Q: What does r2SCAN meta-GGA give for RhPtGe4 (space group C2/c)?
A: The plasma frequency is 3.76 eV, the rms Fermi velocity is 5.49 ×10⁵ m/s, the resistivity times mean free path is 19.9 ×10⁻¹⁶ Ω m², the lowest plasma frequency is 3.48 eV, the highest plasma frequency is 3.97 eV and the resistivity times mean free path along best axis is 17.4 ×10⁻¹⁶ Ω m².

Q: What does r2SCAN meta-GGA give for Mg4PdPt15 (space group P4/mmm)?
A: The plasma frequency is 4.96 eV, the rms Fermi velocity is 4.03 ×10⁵ m/s, the resistivity times mean free path is 9.02 ×10⁻¹⁶ Ω m², the lowest plasma frequency is 4.48 eV, the highest plasma frequency is 5.18 eV and the resistivity times mean free path along best axis is 8.17 ×10⁻¹⁶ Ω m².

Q: What does r2SCAN meta-GGA give for Y2Co2GeSiC (space group Cm)?
A: The plasma frequency is 2.86 eV, the rms Fermi velocity is 3.14 ×10⁵ m/s, the resistivity times mean free path is 19.9 ×10⁻¹⁶ Ω m², the lowest plasma frequency is 2.10 eV, the highest plasma frequency is 3.33 eV and the resistivity times mean free path along best axis is 14.9 ×10⁻¹⁶ Ω m².

Task: estimate the r2SCAN meta-GGA result for La3Ir2 (space group R-3).
Answer: plasma frequency 2.08 eV, rms Fermi velocity 2.32 ×10⁵ m/s, resistivity times mean free path 29.1 ×10⁻¹⁶ Ω m², lowest plasma frequency 2.05 eV, highest plasma frequency 2.10 eV and resistivity times mean free path along best axis 28.7 ×10⁻¹⁶ Ω m²

Task: estimate the r2SCAN meta-GGA result for Y2Au2Sn (space group P42/mnm).
Answer: plasma frequency 3.34 eV, rms Fermi velocity 5.46 ×10⁵ m/s, resistivity times mean free path 26.3 ×10⁻¹⁶ Ω m², lowest plasma frequency 2.78 eV, highest plasma frequency 4.24 eV and resistivity times mean free path along best axis 15.6 ×10⁻¹⁶ Ω m²

Q: What does r2SCAN meta-GGA give for ZrFe4Si2 (space group Pnnm)?
A: The plasma frequency is 3.29 eV, the rms Fermi velocity is 3.23 ×10⁵ m/s, the resistivity times mean free path is 16.0 ×10⁻¹⁶ Ω m², the lowest plasma frequency is 2.96 eV, the highest plasma frequency is 3.69 eV and the resistivity times mean free path along best axis is 13.6 ×10⁻¹⁶ Ω m².

Task: estimate the r2SCAN meta-GGA result for Sc3IrIn3Ge2 (space group P-62m).
Answer: plasma frequency 2.75 eV, rms Fermi velocity 4.60 ×10⁵ m/s, resistivity times mean free path 30.7 ×10⁻¹⁶ Ω m², lowest plasma frequency 2.68 eV, highest plasma frequency 2.89 eV and resistivity times mean free path along best axis 23.8 ×10⁻¹⁶ Ω m²

Q: What does r2SCAN meta-GGA give for Y3Mg2Ga (space group P-3m1)?
A: The plasma frequency is 2.91 eV, the rms Fermi velocity is 3.22 ×10⁵ m/s, the resistivity times mean free path is 19.9 ×10⁻¹⁶ Ω m², the lowest plasma frequency is 2.86 eV, the highest plasma frequency is 2.94 eV and the resistivity times mean free path along best axis is 18.8 ×10⁻¹⁶ Ω m².

Task: estimate the r2SCAN meta-GGA result for YMn4Ge6 (space group I-42m).
Answer: plasma frequency 1.07 eV, rms Fermi velocity 1.79 ×10⁵ m/s and resistivity times mean free path 87.3 ×10⁻¹⁶ Ω m²

Q: What does r2SCAN+rVV10 give for Sr2In3Bi3 (space group Pmmm)?
A: The plasma frequency is 5.15 eV, the rms Fermi velocity is 8.87 ×10⁵ m/s, the resistivity times mean free path is 17.6 ×10⁻¹⁶ Ω m², the lowest plasma frequency is 3.87 eV, the highest plasma frequency is 5.75 eV and the resistivity times mean free path along best axis is 15.0 ×10⁻¹⁶ Ω m².

Task: estimate the r2SCAN meta-GGA result for Na3Au2Sn4 (space group C2/m).
Answer: plasma frequency 3.15 eV, rms Fermi velocity 6.87 ×10⁵ m/s, resistivity times mean free path 36.2 ×10⁻¹⁶ Ω m², lowest plasma frequency 1.99 eV, highest plasma frequency 4.03 eV and resistivity times mean free path along best axis 21.9 ×10⁻¹⁶ Ω m²

Q: What does r2SCAN meta-GGA give for C15 CaPd2 (space group Fd-3m)?
A: The plasma frequency is 3.73 eV, the rms Fermi velocity is 4.12 ×10⁵ m/s and the resistivity times mean free path is 16.2 ×10⁻¹⁶ Ω m².

Task: estimate the r2SCAN meta-GGA result for Ca2Cu2In (space group Cmmm).
Answer: plasma frequency 5.36 eV, rms Fermi velocity 6.57 ×10⁵ m/s, resistivity times mean free path 12.8 ×10⁻¹⁶ Ω m², lowest plasma frequency 4.69 eV, highest plasma frequency 5.69 eV and resistivity times mean free path along best axis 11.2 ×10⁻¹⁶ Ω m²

Task: estimate the r2SCAN meta-GGA result for Sr4Au3In (space group Pmm2).
Answer: plasma frequency 3.20 eV, rms Fermi velocity 4.43 ×10⁵ m/s, resistivity times mean free path 24.6 ×10⁻¹⁶ Ω m², lowest plasma frequency 2.41 eV, highest plasma frequency 3.85 eV and resistivity times mean free path along best axis 18.8 ×10⁻¹⁶ Ω m²

Task: estimate the r2SCAN meta-GGA result for Ti2SiSb3 (space group P-4m2).
Answer: plasma frequency 2.86 eV, rms Fermi velocity 4.16 ×10⁵ m/s, resistivity times mean free path 26.0 ×10⁻¹⁶ Ω m², lowest plasma frequency 1.44 eV, highest plasma frequency 3.36 eV and resistivity times mean free path along best axis 19.0 ×10⁻¹⁶ Ω m²

Task: estimate the r2SCAN meta-GGA result for BaCuAs2 (space group Cmcm).
Answer: plasma frequency 4.72 eV, rms Fermi velocity 8.32 ×10⁵ m/s, resistivity times mean free path 19.4 ×10⁻¹⁶ Ω m², lowest plasma frequency 1.04 eV, highest plasma frequency 6.30 eV and resistivity times mean free path along best axis 11.0 ×10⁻¹⁶ Ω m²